formula, space group, case, method, e²Qq/h of ¹¹⁵In [MHz], Voronoi atomic spin population ρ [electrons]
bixbyite In2O3, Ia-3, "Al on In's site next to N on O's site, charge +2, spin 1/2, on the In site with 6 O at a mean 2.19 Å, about C1 symmetry, nucleus: In with 6 O at 2.10 to 2.28 Å, 3.18 Å from the atom with the most spin", DD-PBE0 on HSE06 geometries, 197, 0.005